Relaxed structures from a DFT study of Ti(N(CH3)2)2Cl2 adsorbed on Si-terminated C54-TiSi2(111) precovered with 5.1 I per nm²

They can include metastable forms and reference structures, such as a clean host or a free molecule. Learned potentials proposed many of the starting structures, and made any amorphous part.

A slab (C4Cl2H12I7N2Si48Ti25), relaxed in rev-vdW-DF2 with the first 30 atoms held:
100
Lattice="11.8869 0 0 -3.2621 11.4608 0 0 0 27.5" pbc="T T F"
Si 0.07 2.651 6
Si 6.014 2.651 6
Si 2.945 6.471 6
Si 8.889 6.471 6
Si -0.123 10.292 6
Si 5.82 10.292 6
Si 3.042 1.896 6.934
Si 8.986 1.896 6.934
Si -0.026 5.716 6.934
Si 5.917 5.716 6.934
Si 2.849 9.536 6.934
Si 8.792 9.536 6.934
Ti 5.072 0.384 7.256
Ti 11.016 0.384 7.256
Ti 2.004 4.204 7.256
Ti 7.947 4.204 7.256
Ti -1.065 8.024 7.256
Ti 4.879 8.024 7.256
Ti -0.968 3.448 8.19
Ti 4.975 3.448 8.19
Ti 1.907 7.269 8.19
Ti 7.85 7.269 8.19
Ti -1.162 11.089 8.19
Ti 4.782 11.089 8.19
Si 1.062 1.936 8.512
Si 7.005 1.936 8.512
Si 3.937 5.757 8.512
Si 9.88 5.757 8.512
Si 0.868 9.577 8.512
Si 6.812 9.577 8.512
Si 3.974 1.212 9.435
Si 9.912 1.236 9.425
Si 0.896 5.029 9.439
Si 6.835 5.036 9.43
Si 3.788 8.865 9.446
Si -2.164 8.854 9.45
Si 2.884 3.465 9.714
Si 8.861 3.477 9.729
Si -0.145 7.277 9.745
Si 5.774 7.295 9.709
Si 2.719 11.097 9.719
Si 8.632 11.123 9.731
Si 5.907 2.729 10.499
Si 2.811 6.497 10.515
Si 8.797 6.553 10.527
Si -0.211 10.338 10.497
Si 5.715 10.359 10.544
Si -0.009 2.656 10.645
Ti 2.046 1.146 11.105
Ti 7.907 1.161 11.082
Ti -1.089 4.966 11.122
Ti 4.877 5 11.108
Ti 1.799 8.783 11.123
Ti 7.734 8.825 11.092
Ti 5.015 0.4 11.974
Ti 10.943 0.422 12.028
Ti 1.87 4.155 11.979
Ti 7.839 4.238 11.977
Ti 4.802 8.012 11.989
Ti -1.144 8.056 11.983
Si 9.802 2.666 12.142
Si 6.817 6.543 12.137
Si 3.91 2.699 12.233
Si 0.784 6.487 12.227
Si -2.241 10.341 12.22
Si 3.735 10.332 12.172
Si 6.249 2.441 12.848
Si 9.127 6.24 12.888
Si 3.081 6.36 12.862
Si 0.111 10.132 12.85
Si 6.02 10.153 12.949
Si -0.064 3.058 13.26
I 0.316 0.015 14.633
I 3.136 3.73 14.701
I 5.754 8.093 14.845
I 7.411 3.563 14.877
I -1.807 7.543 14.869
I 1.423 11.219 14.876
I -0.654 3.652 15.694
H 1.225 6.475 15.79
H 2.886 7.15 15.905
H 1.479 8.245 15.866
C 1.839 7.275 16.247
H 3.903 10.771 17.049
H 3.962 9.016 17.374
Cl -0.804 9.535 17.597
N 1.766 7.221 17.7
C 3.765 9.995 17.827
H 1.668 5.117 17.864
H 3.31 5.81 17.988
H 5.395 0.673 18.242
C 2.249 5.97 18.26
N 2.427 10.039 18.379
Ti 1.09 8.735 18.565
H 4.521 10.176 18.614
C 2.092 11.318 18.99
H 2.164 5.979 19.354
H 1.073 11.303 19.408
H 6.053 0.1 19.811
Cl 0.809 8.323 20.742

A slab (C4Cl2H12I7N2Si48Ti25), relaxed in rev-vdW-DF2 with the first 30 atoms held:
100
Lattice="11.8869 0 0 -3.2621 11.4608 0 0 0 27.5" pbc="T T F"
Si 0.07 2.651 6
Si 6.014 2.651 6
Si 2.945 6.471 6
Si 8.889 6.471 6
Si -0.123 10.292 6
Si 5.82 10.292 6
Si 3.042 1.896 6.934
Si 8.986 1.896 6.934
Si -0.026 5.716 6.934
Si 5.917 5.716 6.934
Si 2.849 9.536 6.934
Si 8.792 9.536 6.934
Ti 5.072 0.384 7.256
Ti 11.016 0.384 7.256
Ti 2.004 4.204 7.256
Ti 7.947 4.204 7.256
Ti -1.065 8.024 7.256
Ti 4.879 8.024 7.256
Ti -0.968 3.448 8.19
Ti 4.975 3.448 8.19
Ti 1.907 7.269 8.19
Ti 7.85 7.269 8.19
Ti -1.162 11.089 8.19
Ti 4.782 11.089 8.19
Si 1.062 1.936 8.512
Si 7.005 1.936 8.512
Si 3.937 5.757 8.512
Si 9.88 5.757 8.512
Si 0.868 9.577 8.512
Si 6.812 9.577 8.512
Si 3.974 1.212 9.437
Si 9.91 1.229 9.432
Si 0.897 5.039 9.439
Si 6.846 5.04 9.44
Si -2.175 8.852 9.446
Si 3.775 8.864 9.44
Si 2.883 3.474 9.696
Si 8.868 3.472 9.73
Si -0.149 7.281 9.729
Si 5.761 7.291 9.721
Si 2.722 11.105 9.748
Si 8.632 11.118 9.731
Si 5.929 2.732 10.5
Si 2.828 6.516 10.55
Si 8.793 6.537 10.51
Si -0.221 10.346 10.5
Si 5.684 10.319 10.496
Si -0.024 2.668 10.626
Ti 7.918 1.147 11.118
Ti 2.014 1.15 11.087
Ti -1.081 4.97 11.13
Ti 4.885 5.003 11.103
Ti 1.785 8.797 11.11
Ti 7.746 8.813 11.109
Ti 4.982 0.435 11.991
Ti 10.976 0.45 12.02
Ti 1.873 4.158 11.971
Ti 7.856 4.244 11.971
Ti -1.123 8.048 11.978
Ti 4.766 8.01 11.996
Si 3.905 2.72 12.107
Si 9.809 2.676 12.157
Si 0.852 6.504 12.194
Si 6.786 6.541 12.244
Si 3.636 10.32 12.238
Si -2.245 10.33 12.254
Si 0.111 10.107 12.849
Si 5.943 10.274 12.823
Si 6.205 2.509 12.86
Si 9.124 6.296 12.873
Si 3.123 6.3 12.961
Si -0.022 2.989 13.252
I 5.964 7.522 14.718
I -3.143 11.276 14.687
I 3.148 4.206 14.754
I 4.261 0.045 14.88
I 7.491 3.555 14.879
I -1.542 7.422 14.88
H 7.396 0.231 15.571
Cl 2.227 8.02 15.648
I -0.584 3.483 15.714
H 4.712 10.006 15.693
C 4.55 10.936 16.264
H 5.538 11.296 16.612
N 3.652 10.701 17.385
H 6.18 1.214 17.548
Ti 2.983 8.963 17.577
H 4.761 5.902 17.695
H 6.525 7.691 17.894
H 3.081 6.321 18.112
C 6.645 0.429 18.175
N 4.443 7.944 18.165
H 5.998 9.352 18.301
C 4.135 6.533 18.355
C 5.81 8.288 18.494
H 7.584 0.843 18.586
H 5.968 0.195 19.005
Cl 1.382 8.925 19.141
H 4.307 6.229 19.405
H 6.019 8.083 19.561

A slab (C4Cl2H12I7N2Si48Ti25), relaxed in rev-vdW-DF2 with the first 30 atoms held:
100
Lattice="11.8869 0 0 -3.2621 11.4608 0 0 0 27.5" pbc="T T F"
Si 0.07 2.651 6
Si 6.014 2.651 6
Si 2.945 6.471 6
Si 8.889 6.471 6
Si -0.123 10.292 6
Si 5.82 10.292 6
Si 3.042 1.896 6.934
Si 8.986 1.896 6.934
Si -0.026 5.716 6.934
Si 5.917 5.716 6.934
Si 2.849 9.536 6.934
Si 8.792 9.536 6.934
Ti 5.072 0.384 7.256
Ti 11.016 0.384 7.256
Ti 2.004 4.204 7.256
Ti 7.947 4.204 7.256
Ti -1.065 8.024 7.256
Ti 4.879 8.024 7.256
Ti -0.968 3.448 8.19
Ti 4.975 3.448 8.19
Ti 1.907 7.269 8.19
Ti 7.85 7.269 8.19
Ti -1.162 11.089 8.19
Ti 4.782 11.089 8.19
Si 1.062 1.936 8.512
Si 7.005 1.936 8.512
Si 3.937 5.757 8.512
Si 9.88 5.757 8.512
Si 0.868 9.577 8.512
Si 6.812 9.577 8.512
Si 3.963 1.21 9.446
Si 9.912 1.228 9.439
Si 6.846 5.034 9.434
Si 0.9 5.052 9.431
Si -2.167 8.861 9.441
Si 3.774 8.858 9.443
Si 2.883 3.477 9.731
Si 8.857 3.468 9.741
Si -0.144 7.294 9.733
Si 5.761 7.293 9.7
Si 2.726 11.1 9.729
Si 8.636 11.115 9.726
Si -0.053 2.683 10.506
Si 5.911 2.702 10.489
Si 8.806 6.557 10.509
Si 5.701 10.346 10.546
Si -0.226 10.352 10.503
Si 2.852 6.487 10.629
Ti 2 1.17 11.111
Ti 7.917 1.161 11.107
Ti -1.091 4.969 11.115
Ti 4.896 4.969 11.094
Ti 1.793 8.791 11.132
Ti 7.754 8.826 11.102
Ti 5.021 0.41 11.979
Ti 10.904 0.377 12.007
Ti 1.95 4.263 12.013
Ti 7.864 4.251 11.991
Ti 4.751 7.971 11.978
Ti -1.161 8.072 11.974
Si 6.793 6.537 12.111
Si 9.79 2.683 12.207
Si 0.791 6.496 12.161
Si 3.734 10.324 12.197
Si -2.233 10.368 12.245
Si 3.883 2.689 12.261
Si 6.233 2.493 12.837
Si 0.193 2.632 12.858
Si 9.097 6.306 12.871
Si 0.103 10.143 12.862
Si 6.017 10.088 12.947
Si 2.846 6.804 13.254
I 3.027 3.65 14.663
I -3.033 11.452 14.736
I 5.993 8.035 14.789
I 7.23 3.79 14.898
I -1.58 7.446 14.861
I 1.356 11.266 14.895
H 8.972 1.11 15.23
Cl -0.841 3.651 15.566
I 2.25 7.284 15.71
H 5.764 10.982 16.049
C 8.682 0.569 16.142
H 7.576 0.559 16.203
N 9.258 1.19 17.319
Ti 10.347 2.702 17.496
H 9.425 6.082 18.061
H -0.903 5.23 18.214
N 9.271 3.988 18.338
H 7.307 4.763 18.336
H 6.124 10.91 18.52
C 8.967 0.472 18.553
H 7.432 2.999 18.578
C 9.946 5.256 18.582
H 7.875 0.394 18.708
Cl 0.209 2.272 18.846
C 7.903 3.961 18.812
H 9.403 0.988 19.422
H 9.976 5.486 19.663
H 7.857 4.122 19.906

A slab (C4Cl2H12I7N2Si48Ti25), relaxed in rev-vdW-DF2 with the first 30 atoms held:
100
Lattice="11.8869 0 0 -3.2621 11.4608 0 0 0 27.5" pbc="T T F"
Si 0.07 2.651 6
Si 6.014 2.651 6
Si 2.945 6.471 6
Si 8.889 6.471 6
Si -0.123 10.292 6
Si 5.82 10.292 6
Si 3.042 1.896 6.934
Si 8.986 1.896 6.934
Si -0.026 5.716 6.934
Si 5.917 5.716 6.934
Si 2.849 9.536 6.934
Si 8.792 9.536 6.934
Ti 5.072 0.384 7.256
Ti 11.016 0.384 7.256
Ti 2.004 4.204 7.256
Ti 7.947 4.204 7.256
Ti -1.065 8.024 7.256
Ti 4.879 8.024 7.256
Ti -0.968 3.448 8.19
Ti 4.975 3.448 8.19
Ti 1.907 7.269 8.19
Ti 7.85 7.269 8.19
Ti -1.162 11.089 8.19
Ti 4.782 11.089 8.19
Si 1.062 1.936 8.512
Si 7.005 1.936 8.512
Si 3.937 5.757 8.512
Si 9.88 5.757 8.512
Si 0.868 9.577 8.512
Si 6.812 9.577 8.512
Si 3.974 1.212 9.435
Si 9.912 1.236 9.425
Si 0.896 5.029 9.439
Si 6.835 5.037 9.43
Si 3.787 8.865 9.446
Si -2.164 8.854 9.45
Si 2.883 3.465 9.713
Si 8.861 3.477 9.73
Si -0.145 7.277 9.745
Si 5.773 7.295 9.709
Si 2.72 11.097 9.719
Si 8.632 11.123 9.731
Si 5.908 2.729 10.499
Si 2.811 6.497 10.514
Si 8.797 6.554 10.527
Si -0.21 10.339 10.497
Si 5.714 10.359 10.544
Si -0.01 2.656 10.646
Ti 2.045 1.146 11.104
Ti 7.908 1.161 11.083
Ti -1.089 4.966 11.122
Ti 4.877 5 11.107
Ti 1.799 8.783 11.123
Ti 7.734 8.825 11.092
Ti 5.015 0.401 11.974
Ti 10.943 0.423 12.027
Ti 1.87 4.155 11.978
Ti 7.839 4.237 11.977
Ti 4.801 8.012 11.989
Ti -1.144 8.055 11.983
Si 9.803 2.667 12.143
Si 6.817 6.543 12.137
Si 3.91 2.699 12.23
Si 0.785 6.488 12.226
Si -2.24 10.341 12.22
Si 3.734 10.332 12.174
Si 6.249 2.441 12.848
Si 0.111 10.13 12.849
Si 9.127 6.24 12.887
Si 3.083 6.358 12.862
Si 6.019 10.155 12.947
Si -0.063 3.06 13.261
I 0.316 0.015 14.633
I 3.14 3.737 14.7
I 5.763 8.08 14.841
I 7.414 3.56 14.878
I -1.809 7.544 14.869
I 1.409 11.228 14.873
I -0.648 3.655 15.696
H 1.24 6.477 15.787
H 2.876 7.221 15.81
H 1.424 8.257 15.821
C 1.842 7.31 16.2
H 3.899 10.891 17.005
H 3.989 9.132 17.299
Cl -0.789 9.529 17.61
N 1.842 7.281 17.655
C 3.78 10.099 17.771
H 1.839 5.178 17.858
H 3.456 5.938 17.884
H 5.367 0.739 18.217
C 2.405 6.06 18.209
N 2.447 10.111 18.334
Ti 1.144 8.775 18.538
H 4.54 10.28 18.555
C 2.09 11.378 18.959
H 2.376 6.086 19.305
H 1.076 11.337 19.387
H 6.055 0.168 19.774
Cl 0.921 8.352 20.719

A slab (C4Cl2H12I7N2Si48Ti25), relaxed in rev-vdW-DF2 with the first 30 atoms held:
100
Lattice="11.8869 0 0 -3.2621 11.4608 0 0 0 27.5" pbc="T T F"
Si 0.07 2.651 6
Si 6.014 2.651 6
Si 2.945 6.471 6
Si 8.889 6.471 6
Si -0.123 10.292 6
Si 5.82 10.292 6
Si 3.042 1.896 6.934
Si 8.986 1.896 6.934
Si -0.026 5.716 6.934
Si 5.917 5.716 6.934
Si 2.849 9.536 6.934
Si 8.792 9.536 6.934
Ti 5.072 0.384 7.256
Ti 11.016 0.384 7.256
Ti 2.004 4.204 7.256
Ti 7.947 4.204 7.256
Ti -1.065 8.024 7.256
Ti 4.879 8.024 7.256
Ti -0.968 3.448 8.19
Ti 4.975 3.448 8.19
Ti 1.907 7.269 8.19
Ti 7.85 7.269 8.19
Ti -1.162 11.089 8.19
Ti 4.782 11.089 8.19
Si 1.062 1.936 8.512
Si 7.005 1.936 8.512
Si 3.937 5.757 8.512
Si 9.88 5.757 8.512
Si 0.868 9.577 8.512
Si 6.812 9.577 8.512
Si 3.963 1.237 9.438
Si 9.913 1.219 9.426
Si 0.914 5.049 9.441
Si 6.825 5.032 9.435
Si 3.753 8.867 9.442
Si -2.162 8.858 9.456
Si 2.91 3.48 9.743
Si 8.826 3.462 9.709
Si -0.155 7.29 9.717
Si 5.752 7.293 9.715
Si 2.686 11.135 9.745
Si 8.652 11.11 9.727
Si -0.028 2.72 10.496
Si 8.775 6.525 10.489
Si -0.27 10.3 10.474
Si 5.728 10.331 10.488
Si 5.94 2.677 10.594
Si 2.841 6.499 10.604
Ti 1.981 1.147 11.123
Ti 7.984 1.14 11.101
Ti -1.092 4.995 11.084
Ti 4.88 4.967 11.126
Ti 1.778 8.793 11.13
Ti 7.744 8.797 11.108
Ti -1.199 8.071 11.945
Ti 10.92 0.403 11.957
Ti 7.861 4.173 11.981
Ti 1.884 4.32 11.984
Ti 4.764 7.994 11.981
Ti 5.043 0.521 12.093
Si 0.754 6.552 12.15
Si 3.649 10.32 12.116
Si 3.792 2.735 12.152
Si 6.779 6.499 12.245
Si 9.858 2.688 12.271
Si -2.354 10.314 12.349
Si 0.313 2.451 12.834
Si 9.108 6.275 12.836
Si -0.013 10.302 12.791
Si 5.897 10.261 12.829
Si 5.9 3 13.102
Si 2.873 6.748 13.176
Cl 5.668 0.135 14.548
I 8.882 3.373 14.719
I 6.022 7.492 14.686
I 8.451 11.184 14.806
I 1.265 3.739 14.855
I -1.53 7.402 14.869
I 5.16 3.492 15.633
I 2.328 7.295 15.646
H 3.066 0.551 16.198
H -0.454 10.254 16.187
H 5.384 10.856 16.205
H 3.825 10.029 16.484
C -0.152 11.103 16.832
C 4.581 10.678 16.948
Ti 5.499 0.921 16.955
N 7.267 0.483 17.384
H 9.1 1.525 17.444
N 1.178 10.903 17.371
H -0.903 11.228 17.636
H 5.026 10.14 17.806
H 0.916 8.887 17.934
C 8.219 1.33 18.084
C 1.297 9.842 18.341
H 7.761 2.289 18.357
H 2.346 9.705 18.634
Cl 4.903 2.168 18.772
H 8.569 0.834 19.007
H 0.712 10.085 19.249

A slab (I7Si48Ti24), relaxed in rev-vdW-DF2 with the first 30 atoms held:
79
Lattice="11.8869 0 0 -3.2621 11.4608 0 0 0 27.5" pbc="T T F"
Si 0.07 2.651 6
Si 6.014 2.651 6
Si 2.945 6.471 6
Si 8.889 6.471 6
Si -0.123 10.292 6
Si 5.82 10.292 6
Si 3.042 1.896 6.934
Si 8.986 1.896 6.934
Si -0.026 5.716 6.934
Si 5.917 5.716 6.934
Si 2.849 9.536 6.934
Si 8.792 9.536 6.934
Ti 5.072 0.384 7.256
Ti 11.016 0.384 7.256
Ti 2.004 4.204 7.256
Ti 7.947 4.204 7.256
Ti -1.065 8.024 7.256
Ti 4.879 8.024 7.256
Ti -0.968 3.448 8.19
Ti 4.975 3.448 8.19
Ti 1.907 7.269 8.19
Ti 7.85 7.269 8.19
Ti -1.162 11.089 8.19
Ti 4.782 11.089 8.19
Si 1.062 1.936 8.512
Si 7.005 1.936 8.512
Si 3.937 5.757 8.512
Si 9.88 5.757 8.512
Si 0.868 9.577 8.512
Si 6.812 9.577 8.512
Si 3.965 1.213 9.426
Si 9.911 1.238 9.428
Si 0.901 5.034 9.446
Si 6.84 5.037 9.432
Si -2.17 8.853 9.446
Si 3.786 8.871 9.444
Si 2.894 3.472 9.711
Si 8.864 3.481 9.735
Si -0.146 7.277 9.729
Si 5.775 7.298 9.72
Si 2.716 11.108 9.721
Si 8.636 11.123 9.739
Si 5.912 2.732 10.509
Si 2.825 6.521 10.549
Si 8.794 6.542 10.518
Si -0.222 10.34 10.492
Si 5.724 10.364 10.546
Si -0.015 2.659 10.639
Ti 2.037 1.144 11.109
Ti 7.912 1.167 11.093
Ti -1.081 4.971 11.137
Ti 4.877 5.002 11.107
Ti 1.791 8.801 11.099
Ti 7.747 8.815 11.11
Ti 5.013 0.4 11.99
Ti 10.938 0.409 12.033
Ti 1.882 4.149 11.986
Ti 7.848 4.241 11.987
Ti -1.117 8.043 11.977
Ti 4.762 7.992 12.014
Si 3.922 2.698 12.14
Si 6.806 6.551 12.146
Si 9.815 2.671 12.15
Si 0.877 6.51 12.194
Si -2.235 10.327 12.244
Si 3.745 10.338 12.152
Si 0.117 10.12 12.846
Si 6.223 2.463 12.869
Si 9.1 6.315 12.887
Si 3.157 6.244 12.97
Si 6.019 10.121 12.961
Si -0.031 2.997 13.265
I -2.981 11.377 14.655
I 3.082 4.325 14.841
I 7.422 3.578 14.876
I -1.559 7.461 14.887
I 5.623 8.19 14.884
I 1.399 11.156 14.909
I -0.648 3.492 15.708
